First-principles data

GGA-PBEsol predicts that Si2Zr [No. 63] (uniaxial [100] strain of +3%) (remark: without LO-TO splitting) has a highest zone-center phonon of 435 cm⁻¹.
PET-OMat-S (machine-learned potential) predicts that KN3 [No. 166] has a bulk modulus of 16 GPa. In experiments on KN3 (I4/mcm), the bulk modulus is 18.6 GPa.
BEEF-vdW gives AlMo3NbTi [No. 38] a density of states within about 0.2 eV of the Fermi level of 1.015 states/eV per atom.
HSE predicts that ScAl3N4 [Amm2] (at 5 GPa) has a theoretical band gap of 4.12 eV.